DFT results

Q: What does r2SCAN give for a neutral missing Mn atom (v_Mn) in MnMgC2O6 (R-3, rhombohedral) (40-atom cell)?
A: The average nearest-neighbor outward relaxation at the defect site is 0.143 Å and the maximum host-atom displacement is 0.221 Å.

Task: estimate the HSE06 result for Ga6NSbP2As2 (Pm, monoclinic) (remark: doubtful: it includes the strain energy of another functional's geometry).
Answer: energy of mixing ΔE_mix (reference states: Ga6NP3As2 and Ga6NSb3As2, both in space group Pm) 22.77 meV atom⁻¹

Q: What does HSEsol give for AlYSi (I41md, tetragonal)?
A: The computed bandgap energy is 0.0 eV.

Task: estimate the r2SCAN result for PtNiO3 (R-3, rhombohedral) (remark: not the ground state).
Answer: mh* (harmonic average over directions) 1.374 m₀ and largest single-site spin moment (m_max) 1.631 Bohr magnetons

Task: estimate the r2SCAN result for Y substituting for Sc (next to 4 As and 2 Se) in Sc5As2Se2 (Cmce) (1 in 20).
Answer: substitution energy 0.5 eV

Q: What does HSE06 give for a slab cut parallel to the (001) plane of Ta3Hf2 (about 9 Å thick ({433} on the underlying cubic axes), with Ti for the outermost Hf)?
A: The density of states within about 0.2 eV of the Fermi energy is 0.814 states/eV per atom.

Task: estimate the optPBE-vdW result for a Ni13V2(1 0 0) slab (P-1, triclinic) (8.5 Å film).
Answer: WF 4.8 eV

Q: What does PBEsol give for the (110) surface of V3Al (Fm-3m) (4.2 Å film)?
A: The density of states within about 0.2 eV of the Fermi energy is 1.078 states/eV per atom.

Task: estimate the r2SCAN result for a neutral Al antisite on the Si site (Al_Si) in Al6CoSi2 (P31m, trigonal) (27-atom cell).
Answer: average nearest-neighbor outward relaxation at the defect site 0.019 Å and maximum host-atom displacement 0.049 Å

Q: What does r2SCAN+rVV10 give for an AlAuNiHf(10-10) slab (P-3m1, trigonal) (11.0 Å film)?
A: The surface formation energy is 2.5 J m⁻².

Q: What does r2SCAN give for a Sc2S3(0 1 0) slab (C2/c, monoclinic) (5.4 Å film)?
A: The VBM depth below vacuum is 5.9 eV.

Q: What does r2SCAN+SOC give for Ge substituting for Ga (Ge_Ga) (12-fold site) in Ga5CoSr (P4/mmm, tetragonal) (1 in 20)?
A: The substitution energy is 0.0 eV.

Q: What does RS-DDH give for F substituting for Cl (F_Cl) in PdLiKCl6 (P312, trigonal) (1 in 36)?
A: The computed maximum gap around the Fermi energy is 3.953 eV and the computed occupied-unoccupied gap is 3.953 eV.

Task: estimate the r2SCAN+rVV10 result for a neutral Sn antisite on the Cu site (Sn_Cu) in Sn3Cu2AuNi6 (I4/mmm, tetragonal) (24-atom cell).
Answer: density of states within about 0.4 eV of the Fermi energy 0.485 states/eV per atom

Task: estimate the PBEsol result for the (110) surface of WMn2Si (Fm-3m) (6.1 Å film).
Answer: average nearest-neighbor distance 2.440 Å, film thickness (nucleus to nucleus) 4.250 Å and shortest interatomic distance 2.412 Å

Q: What does TM give for CaH2 (Fm-3m, cubic)?
A: The strong-absorption onset (α = 10 μm⁻¹) is 3.454 eV, the optical reflectance for 589 nm light is 12.86 %, the optical constant n at 589 nm is 2.118, the imaginary part of the refractive index at 589 nm is 0.000, the optical constant n at 193 nm is 1.673 and the imaginary part of the refractive index at 193 nm is 0.731.

Task: estimate the PET-MAD-S 1.6 (machine-learned potential) result for Pd4Y3Sr (Cm, monoclinic).
Answer: G_VRH 24.20 GPa, modulus of elasticity (Hill average) 64.76 GPa, maximum zone-centre vibrational frequency of the computational cell 170.5 1/cm, energy of mixing ΔE_mix (reference states: YPd and SrPd, both in space group Cmcm) 36.68 meV atom⁻¹, Poisson's ratio (Voigt–Reuss–Hill average) 0.338 and polycrystalline longitudinal sound velocity 3.776 km/s

Q: What does AM05 give for N substituting for C (N_C) in rhombohedral Ni3C (1 in 8) (remark: doubtful: it includes the strain energy of another functional's geometry)?
A: The substitution energy is -0.4 eV.

Task: estimate the r2SCAN result for FePdCo3 (Cmcm, orthorhombic).
Answer: magnetic moment 1.7 μB per atom

Task: estimate the r2SCAN-L result for Sb substituting for Mo (Sb_Mo) in Chevrel-phase Mo3S4 (1 in 12) (remark: doubtful: it includes the strain energy of another functional's geometry).
Answer: substitution energy 3.5 eV

Q: What does HSE06 give for a neutral missing Sb atom (v_Sb) in Au2InSb (Pm, monoclinic) (32-atom cell)?
A: The density of states within about 0.4 eV of the Fermi energy is 0.345 states/eV per atom.

Q: What does rev-vdW-DF2 give for PbGeSe3 (P2/m, monoclinic)?
A: The ΔEf is -0.2 eV per atom.

Q: What does N12-SX give for the (010) surface of Ga3Al2P2Sb3 (Cm) (8.3 Å film)?
A: The VBM depth below vacuum is 5.2 eV.

Task: estimate the PBEsol result for Ca2AlCrF10 (P-1).
Answer: magnetic moment 0.2 μB per atom

Task: estimate the PBEsol result for a Pb4GeTe5(11-20) slab (R-3m, rhombohedral) (4.5 Å film).
Answer: surface formation energy 0.3 J m⁻²

Task: estimate the HSE06 result for a RuW4Ta5(1 1 0) slab (P4/mmm, tetragonal) (9.0 Å film) (remark: doubtful: it includes the strain energy of another functional's geometry).
Answer: surface formation energy 3.2 J m⁻²

Q: What does r2SCAN+rVV10 give for the (100) surface of Pb4SnS5 (I4/m) (18.6 Å film) (remark: doubtful: the cells may differ in a second way, such as a distortion that only some of them made, so their differences needn't come from the stated change)?
A: The surface formation energy is 0.4 J m⁻².

Task: estimate the r2SCAN+SOC result for the (010) surface of Ba3Pd2Cu2 (C2/m) (10.9 Å film).
Answer: WF 2.5 eV

Q: What does HSE06 give for Al3IrHf3Si2 (P31m, trigonal)?
A: The density of states within about 0.4 eV of the Fermi energy is 0.450 states/eV per atom.

Q: What does PBEsol give for a slab cut parallel to the (010) plane of BiSb3Te6 (about 8 Å thick (on the ordered crystal's own axes), with S for the outermost Te)?
A: The E_vac − E_CBM is 4.4 eV.

Q: What does rev-vdW-DF2 give for Be6SeS5 (P31m, trigonal)?
A: The B0 is 41 GPa.

Task: estimate the PET-MAD-S 1.6 (machine-learned potential) result for P substituting for Se (P_Se) (4-fold site) in Chevrel-phase BiMo6Se8 (1 in 16).
Answer: substitution energy 0.3 eV